DFT results

formula; symmetry; system; functional; remark; DFT-r2SCAN energy of side-by-side NH3 dissociation products [eV]
Sr-Ga compound SrGa4; I4/mmm, #139; (112)-oriented surface; r2SCAN meta-GGA; on (112), next to Ga and Sr; -0.35